Simulation summary

At the r²SCAN+D4 level, trigonal ZrSeS in P3m1, trigonal shows an electron band mass of 0.69 mₑ.
According to r2SCAN, orthorhombic CuCsO₂ in Cmcm, orthorhombic has a magnetization M of 0.00 Bohr magnetons per atom.
At the r2SCAN level, rutile HfO2 in P42/mnm shows a magnetization M of 0.00 Bohr magnetons per atom.
At the r2SCAN level, orthorhombic CoYSi in Pnma, orthorhombic shows a crystallographic density Dx of 5.80 g/cc, a formation energy with respect to competing phases of 41 meV atom⁻¹, a cohesive energy per atom of 5.17 eV atom⁻¹ and a N(EF) of 0.70 per eV per atom.
According to HSE06, orthorhombic Ti₂ScNaO₆ in Pmn2₁, orthorhombic (remark: without LO-TO splitting) has a highest phonon wavenumber at q = 0 (without LO–TO splitting) of 839 1/cm.
According to r2SCAN, TiO(OH)2 in Pbam has a crystallographic density Dx of 3.14 g/cc, a formation energy with respect to competing phases of 77 meV atom⁻¹ and a cohesive energy per atom of 5.09 eV atom⁻¹.
At the r2SCAN level, LiSrHg2 in Fm-3m shows an E_f of -0.41 eV atom⁻¹.
According to r2SCAN, monoclinic Ra₂IBrF₂ in P2₁/m, monoclinic has a magnetization M of 0.00 Bohr magnetons per atom.